First-principles data

Pb3Zr2TiO9 (No. 156); HSE; computed band gap: 4.0 eV
Cu2CdSiSe4 (No. 121); r2SCAN+rVV10; elongation of the equilibrium shape: 1; flatness of the equilibrium shape: 1.37; share of the equilibrium shape on its main form of face: 37 %; mean surface energy of the equilibrium shape: 0.58 J/m²; formation energy of a 5 nm particle: -0.357 eV per atom; sphericity of the equilibrium shape: 0.94
NiIr3 (No. 139), dilute-limit V incorporation; r²SCAN; heat of solution of V: -1.96 eV; heat of solution of V at saturation: 0.26 eV; change of volume by one atom of V: 1.5 Å³
Sc5CO5 (C2/m); r²SCAN; elongation of the equilibrium shape: 1.06; flatness of the equilibrium shape: 1.03; share of the equilibrium shape on its main form of face: 32 %; mean surface energy of the equilibrium shape: 1.19 J/m²; formation energy of a 5 nm particle: -2.964 eV per atom; sphericity of the equilibrium shape: 0.83
In2GeSe4 (C2/m); r2SCANh; net moment: 0.0 μB/atom
ullmannite-type BiIrS; HSE; computed least direct gap: 1.80 eV; density: 12.39 g/cm³; energy above competing phases: -27 meV/atom; vs observed: density = 12.41 g/cm³ (pyrite type, 298 K, ordered, X-ray density)
Sc2Sn3 (No. 2); r²SCAN; computed band gap: 0.0 eV
Hf4N5 (No. 87); DFT-LDA; computed band gap: 0.0 eV
HfCo3 (Pm-3m), (111) surface; r²SCAN; adsorption energy of whole NH3 in r2SCAN: -1.16 eV
Lu2Ni2Al(112) surface (No. 71), no spin; r²SCAN; surface energy: 1.5 J/m2
Y3Co2Ga9 (Immm); r²SCAN; shear modulus: 69 GPa; Young's modulus: 167 GPa
Bi24PtSb7S48 (No. 1); r2SCAN+rVV10 (remark: the magnetic order is undecided); largest atomic moment: 0.35 μB; magnetisation: 0.01 T; lead of parallel spins over the best other order: 0.0 meV per magnetic atom
ordered Sc0.5Ga0.5N (No. 33); HSE; computed least direct gap: 4.57 eV; computed band gap with spin-orbit coupling: 4.55 eV; density: 4.65 g/cm³; energy above competing phases: 186 meV/atom
Bi3ScO6 (No. 206); HSE; computed least direct gap: 3.28 eV
Ge3As2Te6 (No. 166); HSE; computed least direct gap: 0.54 eV; computed band gap with spin-orbit coupling: 0.29 eV
Nb5Se4 (No. 87); r²SCAN; net moment: 0.0 μB/atom
lithium indium diselenide(010) surface (No. 33); r²SCAN; semilocal electron affinity: 4.15 eV; semilocal ionisation energy: 6.34 eV
LaMo2Si2C (No. 123); r²SCAN; bulk modulus: 174 GPa
La7Ge3 (P63mc); r²SCAN; mean energy of a set of vacancies: 1.57 eV
ordered Hf0.75Ti0.25O2 (No. 2); DD-r2SCANH with spin-orbit coupling; computed band gap: 5.1 eV
V5W5Si6 (Cm); r²SCAN; net moment: 0.0 μB/atom
Mn3Fe (Immm), (112) surface, slab: large; r²SCAN; adsorption energy of H by r2SCAN: -0.906 eV; adsorption energy of CO by r2SCAN: -2.17 eV; adsorption energy of H less that of CO by r2SCAN: 1.27 eV
Ni2PtSi (I4/mcm), (101) surface; RPBE; adsorption energy of H by RPBE: -0.50 eV; adsorption energy of S by RPBE: -1.138 eV; adsorption energy of H less that of S by RPBE: 0.64 eV
Hf15OsGe16 (No. 8); r²SCAN; density: 11.57 g/cm³; energy above competing phases: 89 meV/atom; cohesive energy: 5.76 eV/atom; states at Fermi level: 0.31 per eV per atom